Calculated properties

With PET-MAD-S 1.6+D3(BJ) (machine-learned potential), we obtain for 2H-SnS2 in P-3m1 a total energy with respect to the P63mc structure of 1.50 meV per atom.